ZrB2 [P6/mmm], (0001) surface, AlB2 prototype, asymmetric 17.8 Å slab optimized with 1×1 periodicity, cut across a 1.78 Å interplanar gap to end in Zr on one side and B on the other, B site 1.69 Å beneath the top atom on the Zr side; r2SCAN meta-GGA (remark: r2SCAN probably overstates the clean faces' magnetism); outward displacement from the bulk site 0.01 Å; lateral displacement from the bulk site 0.00 Å; Bader charge -0.87 e; shortest B-B distance 1.829 Å; atomic magnetic moment 0.00 μB
amorphous indium gallium oxide with an atomic In:Ga ratio of 1:5, O atom (neighbours Ga at 1.88 Å (which has 4 O), Ga at 2.00 Å (4 O), Ga at 2.01 Å (4 O); 1.76 Å from the defect) at an O vacancy holding one H (charge 0; as H on metal; the missing O was bonded to 3 Ga; nearest metals Ga at 1.7 Å, Ga at 1.9 Å, Ga at 2.2 Å, In at 3.1 Å and Ga at 3.4 Å); HSE06 on r2SCAN geometries (remark: a learned potential made the glass; this form is never the stable one in HSE06); net s spin on the atom (in its PAW sphere) 0.012 electrons; net p spin on the atom (in its PAW sphere) 0.060 electrons